DFT results

According to HSE06 hybrid DFT, PtSbAs [P2$_{1}$3] has a calculated minimum direct band gap of 0.79 eV and a calculated band gap including spin-orbit coupling of 0.41 eV.